Calculated properties

| Formula | Symmetry | Method | Volume [Å³ per atom] |
|---|---|---|---|
| Pt5PdCu4 | P4/mmm | EAM (force field) | 13.2 |
| trigonal Hf₂S | No. 164 | HSE06 | 19.3 |
| La2Ta2O5Se2 | I4/mmm | MACE-MPA-0 (machine-learned potential) | 17.8 |
| tetragonal Pd₄NiPt₄ | No. 139 | PET-OMat-S (machine-learned potential) | 15.0 |